At the PET-OMat-S (machine-learned potential) level, Co6BGa2 (space group P-62m, No. 189) shows a shear modulus (Hill average) of 62.66 GPa, a Young's modulus (Hill average) of 167.7 GPa, an elastic constant C11 of 243.6 GPa, an elastic constant C12 of 173.1 GPa, an elastic constant C13 of 127.6 GPa and an elastic constant C33 of 225.7 GPa.
According to DFT (PBEsol), Li2BaSiO4 (space group I-42m, No. 121) has a shear modulus (Hill average) of 38.13 GPa, a Young's modulus (Hill average) of 100.5 GPa, an elastic constant C11 of 147.6 GPa, an elastic constant C12 of 76.03 GPa and an elastic constant C13 of 61.70 GPa.
At the PET-MAD-S 1.6 (machine-learned potential) level, V2Rh3 (space group Immm) shows a shear modulus (Hill average) of 62.84 GPa, a Young's modulus (Hill average) of 171.4 GPa, a Poisson's ratio (Hill average) of 0.364, a longitudinal speed of sound in a polycrystal of 5.422 km/s, a transverse speed of sound in a polycrystal of 2.509 km/s and an elastic Debye temperature of 352.0 K.
At the MACE-MPA-0 (machine-learned potential) level, Hf2PdN (space group Cmcm, No. 63) shows a shear modulus (Hill average) of 38.35 GPa, a Young's modulus (Hill average) of 107.1 GPa, a Poisson's ratio (Hill average) of 0.397, a longitudinal speed of sound in a polycrystal of 4.105 km/s, a transverse speed of sound in a polycrystal of 1.698 km/s and an elastic Debye temperature of 232.4 K.
According to MACE-MPA-0 (machine-learned potential), Sr3CaO4 (space group Pm-3m, No. 221) has a shear modulus (Hill average) of 60.57 GPa, a Young's modulus (Hill average) of 147.8 GPa, an elastic constant C11 of 174.8 GPa, an elastic constant C12 of 44.79 GPa, an elastic constant C44 of 57.77 GPa and a Poisson's ratio (Hill average) of 0.220.
According to DFT (PBEsol), CdGeTeO6 (space group P312, No. 149) has a shear modulus (Hill average) of 56.04 GPa, a Young's modulus (Hill average) of 147.2 GPa, an elastic constant C11 of 286.2 GPa, an elastic constant C12 of 136.3 GPa and an elastic constant C13 of 72.15 GPa.
According to r2SCAN meta-GGA, beta-Ca3N2 has a shear modulus (Hill average) of 41.17 GPa, a Young's modulus (Hill average) of 104.8 GPa, an elastic constant C11 of 140.6 GPa, an elastic constant C12 of 60.62 GPa and an elastic constant C13 of 43.01 GPa.
At the r2SCAN meta-GGA level, Rb2CdGeTe4 (space group I-42m, No. 121) shows a shear modulus (Hill average) of 9.63 GPa, a Young's modulus (Hill average) of 24.50 GPa, an elastic constant C11 of 29.66 GPa, an elastic constant C12 of 10.97 GPa and an elastic constant C13 of 8.07 GPa.
At the MACE-MPA-0 (machine-learned potential) level, FeCoPtNi (space group Pmmm, No. 47) shows a shear modulus (Hill average) of 101.9 GPa, a Young's modulus (Hill average) of 262.5 GPa, a Poisson's ratio (Hill average) of 0.288, a longitudinal speed of sound in a polycrystal of 5.308 km/s, a transverse speed of sound in a polycrystal of 2.898 km/s and an elastic Debye temperature of 413.4 K.
According to PET-OMat-S (machine-learned potential), LiTmS2 (space group R-3m, No. 166) has a shear modulus (Hill average) of 29.29 GPa, a Young's modulus (Hill average) of 73.50 GPa, an elastic constant C11 of 118.7 GPa, an elastic constant C12 of 32.03 GPa, an elastic constant C13 of 21.65 GPa and an elastic constant C33 of 75.20 GPa.
At the r2SCAN meta-GGA level, InAl2Sb3 (space group Imm2) shows a shear modulus (Hill average) of 28.86 GPa, a Young's modulus (Hill average) of 72.99 GPa, a Poisson's ratio (Hill average) of 0.265, a Vickers hardness (empirical estimate) of 4.358 GPa and a longitudinal speed of sound in a polycrystal of 4.367 km/s.
At the PET-OMat-S (machine-learned potential) level, Cd5ZnS2Te4 (space group Cm, No. 8) shows a shear modulus (Hill average) of 15.73 GPa, a Young's modulus (Hill average) of 41.77 GPa, a Poisson's ratio (Hill average) of 0.328, a longitudinal speed of sound in a polycrystal of 3.408 km/s, a transverse speed of sound in a polycrystal of 1.726 km/s and an elastic Debye temperature of 182.4 K.
According to DFT (PBEsol), MnV5Cr2 (space group I4/mmm) (on the lattice of TiV5Cr2) (remark: doubtful) has a shear modulus (Hill average) of 42.01 GPa and a Poisson's ratio (Hill average) of 0.392.
At the rVV10 level, C6H12P2O8 (space group P-1, No. 2) shows a shear modulus (Hill average) of 6.96 GPa, a Young's modulus (Hill average) of 17.97 GPa and a Poisson's ratio (Hill average) of 0.292.
At the rev-vdW-DF2 level, LiBiO2 (space group P21/m) shows a shear modulus (Hill average) of 27.40 GPa, a Young's modulus (Hill average) of 68.69 GPa, a Poisson's ratio (Hill average) of 0.253, a longitudinal speed of sound in a polycrystal of 3.442 km/s and a transverse speed of sound in a polycrystal of 1.979 km/s.
At the MACE-MPA-0 (machine-learned potential) level, VMo2O8 (space group P-3m1, No. 164) (remark: doubtful: it relaxed to a cell whose proportions differ from the given one's by over 8%) shows a shear modulus (Hill average) of 15.42 GPa, a Young's modulus (Hill average) of 37.00 GPa, a Poisson's ratio (Hill average) of 0.200, a longitudinal speed of sound in a polycrystal of 3.631 km/s, a transverse speed of sound in a polycrystal of 2.224 km/s and an elastic Debye temperature of 279.1 K.
According to MACE-MPA-0+D3(BJ) (machine-learned potential), SrCa2Sc4O9 (space group R32, No. 155) has a shear modulus (Hill average) of 59.54 GPa, a Young's modulus (Hill average) of 155.1 GPa, an elastic constant C11 of 233.2 GPa, an elastic constant C12 of 97.83 GPa, an elastic constant C13 of 57.27 GPa and an elastic constant C33 of 284.9 GPa.
At the SevenNet-l3i5 (machine-learned potential) level, Ni2CoAl5 (space group Imm2, No. 44) shows a shear modulus (Hill average) of 31.75 GPa, a Young's modulus (Hill average) of 88.95 GPa, a Poisson's ratio (Hill average) of 0.401, a longitudinal speed of sound in a polycrystal of 6.198 km/s, a transverse speed of sound in a polycrystal of 2.520 km/s and an elastic Debye temperature of 362.0 K.
At the PET-MAD-S 1.6+D3(BJ) (machine-learned potential) level, AgAuSiSSe2 (space group P21, No. 4) (remark: doubtful: it relaxed to a cell whose proportions differ from the given one's by over 8%) shows a shear modulus (Hill average) of 14.08 GPa, a Young's modulus (Hill average) of 34.89 GPa, a Poisson's ratio (Hill average) of 0.239, a longitudinal speed of sound in a polycrystal of 2.611 km/s, a transverse speed of sound in a polycrystal of 1.529 km/s and an elastic Debye temperature of 174.9 K.
According to DFT (PBEsol), Na2AlF5 (space group Immm) has a shear modulus (Hill average) of 30.86 GPa, a Young's modulus (Hill average) of 77.91 GPa, a Poisson's ratio (Hill average) of 0.262, a longitudinal speed of sound in a polycrystal of 5.820 km/s and a transverse speed of sound in a polycrystal of 3.303 km/s.
According to PET-OMat-S (machine-learned potential), MnCo2Zn (space group Fm-3m) has a shear modulus (Hill average) of 73.96 GPa, a Young's modulus (Hill average) of 193.7 GPa, an elastic constant C11 of 212.1 GPa, an elastic constant C12 of 147.7 GPa, an elastic constant C44 of 127.7 GPa and a Poisson's ratio (Hill average) of 0.309.
According to r2SCAN meta-GGA, Ge3P4 (space group P-43m, No. 215) has a shear modulus (Hill average) of 48.20 GPa, a Young's modulus (Hill average) of 115.1 GPa, an elastic constant C11 of 109.9 GPa, an elastic constant C12 of 39.15 GPa and an elastic constant C44 of 59.28 GPa.
At the MACE-MPA-0 (machine-learned potential) level, U2PtC2 (space group I4/mmm, No. 139) shows a shear modulus (Hill average) of 59.76 GPa, a Young's modulus (Hill average) of 159.7 GPa, an elastic constant C11 of 228.1 GPa, an elastic constant C12 of 160.3 GPa, an elastic constant C13 of 101.8 GPa and an elastic constant C33 of 274.9 GPa.
According to DFT (PBEsol), LaHfSbO6 (space group P312) has a shear modulus (Hill average) of 55.35 GPa, a Young's modulus (Hill average) of 146.4 GPa, an elastic constant C11 of 256.3 GPa, an elastic constant C12 of 129.5 GPa and an elastic constant C13 of 96.03 GPa.